Relaxed structures from a DFT study of interstitial H near the interface of pseudomorphic Al0.5Ga0.5N on GaN(0001)

They can include metastable forms and reference structures, such as a clean host or a free molecule. Learned potentials proposed many of the starting structures, and made any amorphous part.

A periodic cell (Al80Ga240HN320, net moment 1 μB), relaxed in HSE06:
641
Lattice="12.7344 11.0283 0 -12.7344 11.0283 0 0 0 25.6158" pbc="T T T"
N -0.013 1.831 0.741
N -4.779 4.594 0.681
N -1.592 4.597 0.725
N 1.59 4.611 0.7
N 4.779 4.598 0.725
N -6.37 7.35 0.681
N -3.183 7.354 0.726
N -0.005 7.355 0.682
N 3.187 7.357 0.727
N 6.365 7.352 0.681
N -11.141 10.109 0.725
N -7.96 10.105 0.682
N -4.774 10.111 0.726
N -1.596 10.11 0.681
N 1.593 10.111 0.726
N 4.774 10.11 0.681
N 7.96 10.111 0.726
N 11.138 10.105 0.682
N -9.539 12.858 0.7
N -6.362 12.868 0.727
N -3.185 12.866 0.681
N 0.002 12.868 0.726
N 3.18 12.866 0.681
N 6.367 12.868 0.725
N 9.544 12.865 0.682
N -4.777 15.622 0.681
N -1.59 15.625 0.726
N 1.589 15.622 0.681
N 4.776 15.625 0.726
N -3.183 18.38 0.726
N -0.003 18.379 0.681
N 3.185 18.381 0.726
Ga -3.191 3.673 1.334
Ga 3.187 3.679 1.347
Ga -4.781 6.43 1.334
Ga -1.588 6.437 1.348
Ga 1.586 6.448 1.342
Ga 4.781 6.438 1.348
Ga -9.546 9.193 1.348
Ga -6.371 9.185 1.334
Ga -3.179 9.194 1.348
Ga -0.007 9.191 1.334
Ga 3.189 9.196 1.348
Ga 6.362 9.188 1.334
Ga 9.553 9.191 1.348
Ga -7.95 11.936 1.342
Ga -1.597 11.945 1.334
Ga 4.769 11.946 1.334
Ga 11.124 11.937 1.34
Ga -4.768 11.95 1.348
Ga 1.596 11.951 1.348
Ga 7.96 11.95 1.348
Ga -6.361 14.708 1.348
Ga -3.188 14.702 1.334
Ga 0.005 14.707 1.348
Ga 3.178 14.702 1.334
Ga 6.371 14.708 1.347
Ga -4.781 17.459 1.334
Ga -1.587 17.464 1.347
Ga 1.586 17.459 1.334
Ga 4.779 17.464 1.347
Ga -0.006 20.215 1.334
Ga -0.002 3.682 1.357
Ga -11.14 11.944 1.357
N -3.186 3.675 3.296
N 0 3.678 3.31
N 3.183 3.676 3.303
N -4.778 6.432 3.296
N -1.591 6.435 3.305
N 1.589 6.436 3.302
N 4.776 6.435 3.305
N -9.55 9.192 3.305
N -6.369 9.189 3.296
N -3.183 9.192 3.304
N -0.003 9.19 3.296
N 3.185 9.193 3.304
N 6.364 9.19 3.296
N 9.551 9.191 3.304
N -11.142 11.948 3.31
N -7.958 11.944 3.302
N -4.774 11.949 3.304
N -1.594 11.947 3.296
N 1.593 11.949 3.304
N 4.772 11.947 3.296
N 7.959 11.949 3.304
N 11.136 11.944 3.301
N -6.366 14.706 3.305
N -3.186 14.704 3.296
N 0.001 14.706 3.304
N 3.181 14.704 3.296
N 6.368 14.706 3.304
N -4.778 17.46 3.296
N -1.591 17.463 3.304
N 1.589 17.461 3.296
N 4.777 17.463 3.304
N -0.003 20.218 3.296
Ga -0.004 1.837 3.933
Ga -4.776 4.596 3.935
Ga -1.595 4.596 3.934
Ga 1.592 4.598 3.937
Ga 4.776 4.596 3.936
Ga -6.367 7.352 3.935
Ga -3.186 7.352 3.931
Ga -0.001 7.355 3.938
Ga 3.183 7.354 3.934
Ga 6.368 7.353 3.935
Ga -11.145 10.107 3.934
Ga -7.958 10.108 3.938
Ga -4.777 10.109 3.932
Ga -1.592 10.111 3.935
Ga 1.59 10.109 3.931
Ga 4.776 10.111 3.935
Ga 7.957 10.109 3.932
Ga 11.142 10.108 3.937
Ga -9.549 12.866 3.937
Ga -6.367 12.866 3.934
Ga -3.183 12.867 3.935
Ga -0.002 12.866 3.931
Ga 3.183 12.867 3.935
Ga 6.365 12.866 3.931
Ga 9.549 12.867 3.937
Ga -4.775 15.624 3.935
Ga -1.593 15.623 3.931
Ga 1.592 15.624 3.934
Ga 4.773 15.623 3.931
Ga -3.186 18.38 3.931
Ga 0 18.381 3.935
Ga 3.182 18.38 3.931
N -0.002 1.838 5.893
N -4.776 4.596 5.893
N -1.594 4.596 5.893
N 1.591 4.596 5.895
N 4.775 4.596 5.894
N -6.368 7.353 5.893
N -3.185 7.352 5.891
N -0.001 7.353 5.895
N 3.183 7.353 5.893
N 6.367 7.353 5.893
N -11.144 10.109 5.893
N -7.96 10.109 5.895
N -4.777 10.109 5.891
N -1.593 10.11 5.893
N 1.59 10.109 5.891
N 4.775 10.11 5.893
N 7.958 10.109 5.891
N 11.142 10.109 5.895
N -9.551 12.866 5.894
N -6.368 12.867 5.893
N -3.184 12.867 5.893
N -0.001 12.866 5.891
N 3.183 12.867 5.893
N 6.366 12.866 5.891
N 9.549 12.867 5.895
N -4.776 15.624 5.893
N -1.593 15.623 5.891
N 1.591 15.624 5.893
N 4.774 15.623 5.891
N -3.185 18.38 5.891
N -0.001 18.381 5.893
N 3.182 18.38 5.891
Ga -3.185 3.677 6.527
Ga -0.002 3.676 6.526
Ga 3.183 3.677 6.526
Ga -4.776 6.434 6.525
Ga -1.594 6.434 6.527
Ga 1.591 6.434 6.526
Ga 4.775 6.434 6.527
Ga -9.552 9.19 6.526
Ga -6.368 9.19 6.526
Ga -3.185 9.19 6.525
Ga -0.001 9.191 6.526
Ga 3.182 9.191 6.526
Ga 6.366 9.191 6.525
Ga 9.549 9.19 6.526
Ga -11.144 11.947 6.526
Ga -7.959 11.947 6.526
Ga -4.776 11.947 6.526
Ga -1.592 11.948 6.525
Ga 1.59 11.947 6.525
Ga 4.774 11.948 6.525
Ga 7.957 11.947 6.526
Ga 11.141 11.947 6.526
Ga -6.368 14.705 6.527
Ga -3.184 14.705 6.525
Ga -0.001 14.704 6.525
Ga 3.183 14.705 6.525
Ga 6.365 14.704 6.525
Ga -4.776 17.462 6.525
Ga -1.593 17.461 6.525
Ga 1.591 17.462 6.525
Ga 4.774 17.461 6.525
Ga -0.001 20.218 6.527
N -3.185 3.676 8.484
N -0.002 3.676 8.486
N 3.183 3.676 8.483
N -4.777 6.433 8.483
N -1.594 6.433 8.486
N 1.591 6.434 8.484
N 4.774 6.433 8.486
N -9.552 9.19 8.486
N -6.368 9.19 8.483
N -3.185 9.19 8.485
N -0.001 9.191 8.484
N 3.182 9.19 8.486
N 6.366 9.191 8.483
N 9.549 9.19 8.486
N -11.144 11.947 8.486
N -7.96 11.947 8.483
N -4.777 11.947 8.486
N -1.593 11.948 8.483
N 1.59 11.947 8.485
N 4.774 11.948 8.483
N 7.957 11.947 8.486
N 11.141 11.947 8.483
N -6.369 14.704 8.486
N -3.185 14.705 8.483
N -0.002 14.704 8.485
N 3.182 14.705 8.483
N 6.366 14.704 8.485
N -4.776 17.462 8.483
N -1.593 17.461 8.485
N 1.591 17.462 8.483
N 4.774 17.461 8.485
N -0.001 20.219 8.484
Ga -0.003 1.837 9.119
Ga -4.776 4.596 9.116
Ga -1.594 4.595 9.119
Ga 1.591 4.596 9.116
Ga 4.773 4.595 9.119
Ga -6.368 7.353 9.116
Ga -3.186 7.352 9.119
Ga 0 7.353 9.116
Ga 3.181 7.352 9.119
Ga 6.367 7.353 9.116
Ga -11.145 10.109 9.119
Ga -7.959 10.11 9.116
Ga -4.778 10.109 9.119
Ga -1.592 10.11 9.116
Ga 1.589 10.109 9.119
Ga 4.775 10.11 9.116
Ga 7.956 10.109 9.119
Ga 11.142 10.11 9.116
Ga -9.551 12.867 9.116
Ga -6.369 12.866 9.119
Ga -3.184 12.867 9.116
Ga -0.002 12.866 9.118
Ga 3.183 12.867 9.116
Ga 6.365 12.866 9.118
Ga 9.55 12.867 9.116
Ga -4.775 15.624 9.116
Ga -1.594 15.623 9.118
Ga 1.591 15.624 9.116
Ga 4.773 15.623 9.118
Ga -3.186 18.38 9.118
Ga 0 18.381 9.116
Ga 3.181 18.38 9.119
N -0.004 1.837 11.079
N -4.775 4.596 11.073
N -1.596 4.594 11.079
N 1.592 4.596 11.073
N 4.771 4.594 11.079
N -6.367 7.353 11.073
N -3.188 7.351 11.079
N 0.001 7.353 11.073
N 3.18 7.351 11.079
N 6.368 7.354 11.073
N -11.147 10.108 11.079
N -7.958 10.11 11.073
N -4.779 10.108 11.079
N -1.591 10.111 11.073
N 1.588 10.108 11.079
N 4.776 10.111 11.073
N 7.955 10.108 11.079
N 11.143 10.11 11.073
N -9.55 12.867 11.073
N -6.371 12.865 11.079
N -3.183 12.867 11.073
N -0.004 12.865 11.079
N 3.184 12.867 11.073
N 6.363 12.865 11.079
N 9.551 12.868 11.073
N -4.775 15.625 11.073
N -1.596 15.622 11.079
N 1.592 15.624 11.073
N 4.771 15.622 11.079
N -3.187 18.379 11.079
N 0.001 18.381 11.073
N 3.18 18.379 11.079
Ga -3.188 3.675 11.716
Ga 0 3.677 11.705
Ga 3.18 3.675 11.716
Ga -4.779 6.432 11.716
Ga -1.592 6.434 11.705
Ga 1.588 6.432 11.716
Ga 4.776 6.434 11.705
Ga -9.55 9.191 11.705
Ga -6.371 9.189 11.716
Ga -3.183 9.191 11.705
Ga -0.004 9.189 11.716
Ga 3.184 9.191 11.705
Ga 6.363 9.189 11.716
Ga 9.551 9.191 11.705
Ga -11.142 11.948 11.705
Ga -7.963 11.946 11.716
Ga -4.775 11.948 11.705
Ga -1.596 11.946 11.716
Ga 1.592 11.948 11.705
Ga 4.771 11.946 11.716
Ga 7.959 11.948 11.705
Ga 11.139 11.946 11.716
Ga -6.367 14.705 11.705
Ga -3.187 14.703 11.716
Ga 0 14.705 11.705
Ga 3.18 14.703 11.716
Ga 6.367 14.705 11.705
Ga -4.779 17.46 11.716
Ga -1.591 17.462 11.705
Ga 1.588 17.46 11.716
Ga 4.776 17.462 11.705
Ga -0.004 20.217 11.716
N -3.215 3.659 13.683
N 0.029 3.694 13.659
N 3.152 3.659 13.683
N -4.807 6.416 13.683
N 1.56 6.416 13.683
N -1.562 6.451 13.66
N 4.805 6.451 13.66
N -9.521 9.208 13.659
N -6.398 9.173 13.683
N -3.154 9.208 13.66
N -0.031 9.173 13.684
N 3.213 9.208 13.66
N 6.336 9.173 13.684
N 9.58 9.208 13.659
N -7.99 11.93 13.683
N -1.623 11.93 13.684
N 4.744 11.93 13.684
N 11.111 11.93 13.683
N -11.113 11.965 13.659
N -4.746 11.965 13.66
N 1.621 11.965 13.66
N 7.988 11.965 13.66
N -6.338 14.722 13.659
N -3.215 14.687 13.683
N 0.03 14.722 13.66
N 3.152 14.687 13.684
N 6.396 14.722 13.66
N -4.807 17.444 13.683
N 1.56 17.444 13.683
N -1.562 17.479 13.66
N 4.805 17.479 13.66
N -0.031 20.201 13.683
Ga 0.001 1.84 14.277
Al -4.778 4.595 14.265
Ga -1.591 4.597 14.278
Al 1.589 4.595 14.264
Ga 4.777 4.597 14.278
Al -6.37 7.352 14.265
Ga -3.183 7.354 14.278
Al -0.002 7.352 14.265
Ga 3.185 7.354 14.278
Al 6.365 7.352 14.264
Ga -11.141 10.111 14.277
Al -7.961 10.109 14.264
Ga -4.774 10.111 14.278
Al -1.594 10.109 14.265
Ga 1.593 10.111 14.278
Al 4.773 10.109 14.265
Ga 7.96 10.111 14.278
Al 11.14 10.109 14.264
Al -9.553 12.866 14.264
Ga -6.366 12.868 14.278
Al -3.186 12.866 14.265
Ga 0.001 12.868 14.278
Al 3.181 12.866 14.265
Ga 6.368 12.868 14.278
Al 9.548 12.866 14.264
Al -4.777 15.623 14.264
Ga -1.59 15.625 14.278
Al 1.59 15.623 14.265
Ga 4.777 15.625 14.278
Ga -3.182 18.382 14.278
Al -0.002 18.38 14.264
Ga 3.185 18.382 14.278
N 0.027 1.855 16.235
N -4.809 4.577 16.161
N -1.565 4.612 16.236
N 1.558 4.577 16.16
N 4.804 4.612 16.236
N -6.401 7.334 16.161
N -0.034 7.334 16.16
N 6.334 7.334 16.16
N -3.156 7.369 16.236
N 3.211 7.369 16.236
N -11.115 10.125 16.235
N -7.992 10.091 16.16
N -4.748 10.126 16.236
N -1.625 10.091 16.161
N 1.619 10.126 16.237
N 4.742 10.091 16.161
N 7.987 10.126 16.236
N 11.109 10.091 16.16
N -9.584 12.848 16.16
N -3.217 12.848 16.161
N 3.15 12.848 16.161
N 9.517 12.848 16.16
N -6.339 12.883 16.235
N 0.028 12.883 16.237
N 6.395 12.883 16.236
N -4.808 15.605 16.16
N -1.564 15.64 16.236
N 1.558 15.605 16.161
N 4.803 15.64 16.236
N -3.156 18.397 16.236
N -0.033 18.361 16.16
N 3.211 18.397 16.236
Ga -3.195 3.671 16.803
Al 0.004 3.679 16.799
Ga 3.174 3.671 16.803
Ga -4.786 6.428 16.805
Al -1.588 6.437 16.799
Ga 1.581 6.429 16.804
Al 4.78 6.437 16.799
Al -9.546 9.193 16.799
Ga -6.378 9.185 16.805
Al -3.18 9.194 16.801
Ga -0.01 9.185 16.805
Al 3.188 9.194 16.801
Ga 6.357 9.185 16.805
Al 9.555 9.193 16.8
Ga -7.969 11.942 16.803
Ga -1.602 11.942 16.805
Ga 4.765 11.942 16.805
Ga 11.132 11.942 16.803
Al -11.138 11.95 16.799
Al -4.771 11.95 16.801
Al 1.596 11.95 16.801
Al 7.963 11.951 16.8
Al -6.362 14.707 16.799
Ga -3.194 14.699 16.805
Al 0.004 14.707 16.8
Ga 3.173 14.699 16.805
Al 6.371 14.708 16.8
Ga -4.786 17.456 16.804
Al -1.588 17.464 16.8
Ga 1.582 17.456 16.805
Al 4.78 17.465 16.8
Ga -0.011 20.213 16.803
N 0.032 3.697 18.692
N -1.559 6.455 18.693
N 4.809 6.455 18.693
N -9.517 9.21 18.693
N -3.151 9.21 18.695
N 3.217 9.21 18.695
N 9.584 9.21 18.695
N -11.11 11.966 18.692
N -4.743 11.967 18.695
N 1.625 11.967 18.695
N 7.992 11.967 18.695
N -6.332 14.724 18.693
N 0.033 14.724 18.695
N 6.4 14.724 18.695
N -1.559 17.481 18.695
N 4.809 17.481 18.695
N -3.217 3.658 18.762
N 3.152 3.659 18.762
N -4.808 6.415 18.764
N 1.559 6.416 18.762
N -6.4 9.172 18.764
N -0.033 9.172 18.765
N 6.335 9.173 18.764
N -7.991 11.929 18.762
N -1.624 11.929 18.764
N 4.743 11.929 18.764
N 11.109 11.929 18.762
N -3.215 14.686 18.764
N 3.151 14.686 18.764
N -4.808 17.444 18.764
N 1.559 17.443 18.764
N -0.033 20.2 18.762
Ga 0.007 1.843 19.329
Al -4.783 4.592 19.332
Ga -1.587 4.601 19.329
Al 1.585 4.593 19.328
Ga 4.785 4.602 19.329
Al -6.374 7.349 19.333
Al -0.006 7.349 19.333
Al 6.361 7.35 19.332
Ga -3.176 7.358 19.333
Ga 3.191 7.357 19.334
Ga -11.135 10.112 19.329
Al -7.966 10.107 19.333
Ga -4.768 10.115 19.334
Al -1.599 10.106 19.333
Ga 1.599 10.114 19.334
Al 4.769 10.106 19.333
Ga 7.967 10.114 19.334
Al 11.136 10.106 19.332
Al -9.557 12.863 19.328
Ga -6.36 12.872 19.334
Al -3.19 12.863 19.333
Ga 0.007 12.871 19.334
Al 3.177 12.863 19.333
Ga 6.374 12.871 19.334
Al 9.544 12.863 19.332
Al -4.781 15.62 19.332
Ga -1.584 15.628 19.333
Al 1.585 15.62 19.333
Ga 4.783 15.628 19.334
Ga -3.176 18.386 19.333
Al -0.007 18.377 19.332
Ga 3.191 18.385 19.333
N -4.813 4.576 21.225
N 1.556 4.575 21.219
N -6.404 7.333 21.226
N -0.036 7.331 21.226
N 6.333 7.334 21.225
N -7.996 10.091 21.226
N -1.628 10.089 21.226
N 4.739 10.089 21.226
N 11.107 10.089 21.225
N -9.587 12.847 21.219
N -3.22 12.846 21.226
N 3.147 12.846 21.226
N 9.515 12.847 21.225
N -4.809 15.604 21.225
N 1.556 15.603 21.225
N -0.036 18.36 21.225
N 0.029 1.856 21.289
N -1.567 4.616 21.288
N 4.811 4.617 21.288
N -3.155 7.371 21.295
N 3.213 7.369 21.296
N -11.113 10.122 21.288
N -4.747 10.128 21.295
N 1.621 10.126 21.295
N 7.989 10.128 21.295
N -6.339 12.885 21.295
N 0.029 12.883 21.295
N 6.397 12.884 21.295
N -1.562 15.641 21.295
N 4.804 15.641 21.295
N -3.153 18.399 21.295
N 3.213 18.397 21.294
Ga 3.178 3.674 21.848
Ga -3.196 3.671 21.862
Al 0 3.682 21.852
Ga -4.787 6.428 21.863
Al -1.589 6.437 21.864
Ga 1.581 6.424 21.866
Al 4.782 6.438 21.863
Al -9.546 9.192 21.863
Ga -6.379 9.186 21.864
Al -3.18 9.194 21.865
Ga -0.011 9.184 21.864
Al 3.188 9.193 21.865
Ga 6.357 9.185 21.863
Al 9.556 9.194 21.864
Al -11.139 11.946 21.852
Ga -7.973 11.944 21.866
Ga -1.603 11.941 21.863
Al 1.596 11.95 21.865
Ga 4.764 11.941 21.863
Ga 11.132 11.942 21.863
Al -4.772 11.951 21.865
Al 7.964 11.951 21.865
Al -6.361 14.709 21.863
Ga -3.194 14.698 21.863
Al 0.005 14.707 21.865
Ga 3.172 14.698 21.863
Al 6.371 14.707 21.864
Ga -4.786 17.456 21.863
Al -1.587 17.464 21.864
Ga 1.581 17.455 21.863
Al 4.78 17.464 21.865
Ga -0.011 20.212 21.862
N 0.014 3.707 23.741
N -11.11 11.945 23.741
N -3.223 3.657 23.822
N 3.175 3.672 23.798
N -4.811 6.415 23.822
N 1.557 6.407 23.825
N -1.56 6.457 23.76
N 4.814 6.459 23.759
N -9.515 9.207 23.76
N -6.403 9.173 23.823
N -3.151 9.212 23.76
N -0.034 9.169 23.823
N 3.218 9.209 23.761
N 6.334 9.173 23.822
N 9.586 9.211 23.76
N -8 11.932 23.825
N -1.627 11.927 23.822
N 4.74 11.928 23.822
N 11.108 11.928 23.822
N -4.743 11.969 23.761
N 1.626 11.967 23.76
N 7.994 11.969 23.76
N -6.326 14.726 23.759
N -3.216 14.685 23.822
N 0.035 14.724 23.76
N 3.149 14.684 23.822
N 6.4 14.725 23.76
N -4.809 17.443 23.822
N 1.557 17.441 23.822
N -1.558 17.481 23.76
N 4.81 17.481 23.76
N -0.037 20.195 23.822
Ga 0.009 1.844 24.383
Al -4.783 4.594 24.397
Ga -1.594 4.602 24.386
Al 1.589 4.576 24.397
Ga 4.791 4.605 24.385
Al -0.003 7.347 24.398
Al -6.373 7.351 24.397
Ga -3.181 7.358 24.389
Ga 3.187 7.352 24.389
Al 6.365 7.354 24.397
Ga -11.139 10.105 24.386
Al -7.966 10.11 24.397
Ga -4.772 10.114 24.389
Al -1.596 10.107 24.397
Ga 1.597 10.111 24.389
Al 4.771 10.107 24.397
Ga 7.965 10.114 24.389
Al 11.139 10.108 24.397
Al -9.57 12.875 24.397
Ga -6.366 12.871 24.389
Al -3.188 12.864 24.397
Ga 0.005 12.869 24.389
Al 3.179 12.864 24.397
Ga 6.371 12.87 24.388
Al 9.546 12.865 24.397
Al -4.776 15.622 24.397
Ga -1.586 15.626 24.389
Al 1.588 15.621 24.397
Ga 4.779 15.626 24.389
Ga -3.178 18.384 24.389
Al -0.005 18.377 24.397
Ga 3.189 18.382 24.389
H 1.625 2.777 25.269
